DFT results

DFT (LDA) gives the ZrNiSi (001) surface (space group P4/nmm) (6.3 Å thick layer) a density of states within about 0.2 eV of the Fermi level of 0.510 states/eV per atom.
mTASK predicts that barite-type TlO<sub>4</sub>Cl has a calculated smallest direct gap of 7.759 eV.
MACE-MPA-0+D3(BJ) (machine-learned potential) gives SrNbNO<sub>2</sub> (space group I4cm) a shear modulus (Hill average) of 83.01 GPa, a Young's modulus (Hill average) of 210.5 GPa, an elastic constant C11 of 266.7 GPa, an elastic constant C12 of 106.7 GPa, an elastic constant C13 of 97.95 GPa and an elastic constant C33 of 227.9 GPa.
hybrid DFT (HSE06) predicts that Ti<sub>4</sub>NbC<sub>3</sub>N<sub>2</sub> (space group R-3m) has a density of states within about 0.4 eV of the Fermi level of 0.235 states/eV per atom.
r²SCAN+D3(BJ)-ATM gives O substituting for N (ON) (next to 6 Mo) in TiMo<sub>3</sub>N<sub>4</sub> (space group P6<sub>3</sub>/mmc) (site fraction 1/16) a substitution energy of -1.27 eV.
hybrid DFT (HSE06) predicts that the Pd<sub>2</sub>CuIn (11-20) surface (space group P3m1) (5.8 Å thick layer) has a calculated band gap of 0.00 eV.
DFT-PBEsol predicts that the (10-10) surface of HfPtAl (space group P-62m) (6.1 Å film) has a surface energy of 2.32 J/m².
DFT-PBEsol predicts that Li substituting for Au (site 4 of 5) in Mg3Au12In (space group P4/mmm) (1 in 24) has a density of states within about 0.4 eV of the Fermi level of 0.323 states/eV per atom.
DFT (r2SCAN) gives the (11-20) surface of CaZnPH (space group P63mc) (4.0 Å film) a surface energy of 0.74 J/m².
hybrid DFT (HSE06) gives a neutral As vacancy (VAs) (site 2 of 2) in In<sub>2</sub>Al<sub>5</sub>P<sub>5</sub>As<sub>2</sub> (space group R3m) (42-atom supercell, elemental reference states) (remark: doubtful: it includes the strain energy of another functional's geometry) a formation energy of 4.67 eV.
DFT (r2SCAN) predicts that the LaPd<sub>6</sub>Te<sub>2</sub> (100) surface (space group I4mm) (4.1 Å thick layer) has a mean distance to the nearest neighbour of 2.683 Å, a distance between the film's outermost nuclei of 3.436 Å and a shortest distance between two atoms of 2.612 Å.
DFT (r2SCAN) predicts that a neutral Zr vacancy (VZr) in zirconium(III) nitride (space group I4/mmm) (+1.6% biaxial (001) strain, 32-atom supercell, Zr-rich conditions) has a formation energy of 2.98 eV.
DFT (r2SCAN) gives Lu substituting for Y (LuY) in Y<sub>2</sub>RuNi (space group P4/mmm) (site fraction 1/16) a substitution energy of -0.24 eV.
DFT (r2SCAN) predicts that B substituting for Be (BBe) in Be<sub>3</sub>ZnTe<sub>4</sub> (space group P-43m) (with 8.33% boron) has a net spin moment of the cell of 1 μB and a largest spin moment on one atom of 0.314 μB.
DFT (r2SCAN) gives P substituting for S (PS) (site 4 of 5) in Cd<sub>4</sub>Hg<sub>3</sub>S<sub>5</sub>Se<sub>2</sub> (space group Cm) (site fraction 1/15) a substitution energy of 1.64 eV.
DFT (r2SCAN) predicts that V substituting for Co in Co2B (space group I4/mcm) (25% V) has a lattice constant a of 5.082 Å, a lattice constant c of 4.166 Å, a mean distance from the doped site to its 15 nearest neighbours of 2.492 Å and a change in volume per atom of 4.261 %.